Calculated properties

With WC, we obtain for TaCuAl₂ (space group I4/mmm) (using the TaTiAl₂ cell parameters) a DOS within ~0.2 eV of EF of 1.197 states/eV per atom and a mean Fermi speed of 2.614 10⁵ m/s.